{"formula": "BaBiFeTiO6", "sg": "Pmc21", "xc": "r²SCAN+U, with HSE06's ε∞", "largest longitudinal piezoelectric voltage coefficient [mV m/N]": 143.2, "largest coupling of a longitudinal thickness vibration [%]": 36.1, "largest coupling of a shear thickness vibration [%]": 43.8, "largest harvesting figure e31,f²/ε [GPa]": 26.3}
{"formula": "LiCr(TeO3)2", "sg": "No. 143", "xc": "r²SCAN+U, with HSE06's ε∞", "largest longitudinal piezoelectric voltage coefficient [mV m/N]": 337.8, "largest coupling of a longitudinal thickness vibration [%]": 29.5, "largest coupling of a shear thickness vibration [%]": 50.2, "largest harvesting figure e31,f²/ε [GPa]": 12.7}